PET-OMAD-S (machine-learned potential) gives Al2 Ga1 In6 N10 Sc1 (C2) a ΔH_mix relative to ScIn3AlN5 (Imm2) and GaIn3AlN5 (Imm2) of 2.654 meV/atom.